Calculated properties

Calculations on Y2SbS (R-3m) with r2SCAN+rVV10 yield a DOS at the Fermi level of 0.39 per eV per atom.
With r²SCAN, we obtain for Zr4FeGa (No. 124) a bulk modulus K of 110 GPa.
Calculations on Cr2FePd9 (No. 123) with r²SCAN yield an elastic stiffness C11 of 216 GPa, an elastic stiffness C12 of 150 GPa, an elastic stiffness C13 of 151 GPa, an elastic stiffness C33 of 216 GPa, an elastic stiffness C44 of 92.3 GPa and an elastic stiffness C66 of 92.4 GPa.
Calculations on Tl3Mn2PaS6 (No. 12) with r²SCAN yield a protactinium 5f occupation number per atom of 1.7, an occupied Pa 5f band centre relative to the VBM of -1.59 eV, a sulfur 3p occupation number per atom of 4.7 and an occupied S 3p band centre relative to the VBM of -2.55 eV.
With r²SCAN, we obtain for Ca7Rh20B14 (No. 69) an unscreened plasma energy of the conduction electrons of 2.89 eV, a smallest eigenvalue of the unscreened plasma frequency tensor of 2.62 eV, a lowest plasmon energy ħω_pl of 12.28 eV, an opaque-surface solar absorptance α_sol of 48 %, a visible light transmittance of a 10 nm film of 29 % and a spectral width of the indefinite-permittivity range of 0.00 eV.
Calculations on NbAgAu2 (No. 123) with r²SCAN yield a DOS at the Fermi level of 0.59 per eV per atom.
Calculations on MnFeRhSi (No. 216) with r²SCAN yield an absorptive part of the interband relative permittivity at 0.5 eV of 72, an absorptive part of the interband relative permittivity at 0.75 eV of 48, an absorptive part of the interband relative permittivity at 1 eV of 32, an absorptive part of the interband relative permittivity at 1.25 eV of 25, an absorptive part of the interband relative permittivity at 1.5 eV of 22 and an absorptive part of the interband relative permittivity at 2 eV of 19.
Calculations on Zr2MnGa (P4/mmm) with r²SCAN yield a spectral width of the indefinite-permittivity range of 0.00 eV and an absorptive part ε2 of the interband dielectric function averaged from 800 to 2500 nm of 46.
With r²SCAN, we obtain for Na2TlHgF8 (No. 2) an average atomic basin volume of sodium from Bader analysis of 8.1 Å³, an average atomic basin volume of thallium from Bader analysis of 14.7 Å³, an average atomic basin volume of mercury from Bader analysis of 15.9 Å³ and an average atomic basin volume of fluorine from Bader analysis of 14.2 Å³.
With r²SCAN, we obtain for Mg5In4 (No. 139) a real part of the dielectric function at 633 nm of -37 and an absorptive part ε2 of the complex permittivity for 633 nm light of 21.
With r²SCAN, we obtain for La3Mg4 (I4/mmm) an average Bader charge of La of 0.30 e and an average Bader charge of Mg of -0.22 e.
With r2SCAN+rVV10, we obtain for EuSn2P2 (R-3m) an average volume per atom of 25 Å³ per atom.
With r2SCAN+rVV10, we obtain for C6S4I4 (No. 2) an average Bader charge of C of -0.33 e, an average Bader charge of S of 0.27 e and an average Bader charge of I of 0.22 e.
Calculations on Rb2POF5 (No. 107) with r2SCAN shifted to the HSE06 gap yield a photon energy at which the direct absorption coefficient reaches 1 μm⁻¹ of 6.90 eV, a calculated energy difference ΔE (absorption onset minus band gap) of 0.20 eV, a photon energy at which the direct absorption coefficient reaches 10 μm⁻¹ of 9.82 eV, an optical absorption coefficient for vertical transitions at a wavelength of 589 nm of 0.00 per μm and an ideal solar conversion efficiency of a 0.5 micron thick PV cell without phonon-assisted absorption of 0.0 %.
With r²SCAN, we obtain for the 99Ru Mössbauer spectrum of Ta2Ru6B (Fm-3m) a δ(Ru) relative to metallic Ru of -0.02 mm/s, a signed quadrupole coupling constant (QCC) of Ru of -0.51 mm/s, an electric field gradient Vzz at Ru of -6.53 ×10²¹ V/m² and a (Vxx − Vyy)/Vzz at the Ru site of 0.00.
With r²SCAN, we obtain for ZrRuIr2 (No. 123) a shortest Ru–Ir bond length of 2.79 Å and a shortest Zr–Ir bond length of 2.79 Å.